Simulation summary

crystal; functional; remark; effective work function of the metal on the dielectric [eV]
Ti3Sr/ZrO2 gate stack; r²SCAN; "a learned potential made the glass; this method failed a lab check: effective work function on HfO₂"; 3.48